{"compound": "Na3LiBe2S4", "space_group": "Cm", "method": "DFT (PBEsol)", "isotropic aggregate V_S [km/s]": 2.321, "θ_D^el [K]": 301.3}
{"compound": "monoclinic Ag₂In₂Zr₂Te₃Se₃", "space_group": "Pm", "method": "DFT (PBEsol)", "isotropic aggregate V_S [km/s]": 1.636, "θ_D^el [K]": 182.1}